Within r²SCAN + spin-orbit coupling, monoclinic Zn2Cd2Te3Se [#5] is found to have a r2SCAN gap with the coupling of 1.14 eV.
Within r²SCAN+U, orthorhombic SnMn3Li2O8 [#36] is found to have a mean Bader charge (Li) of 0.90 e, a mean Bader charge (Mn) of 1.89 e, a mean Bader charge (Sn) of 2.56 e and a mean Bader charge (O) of -1.25 e.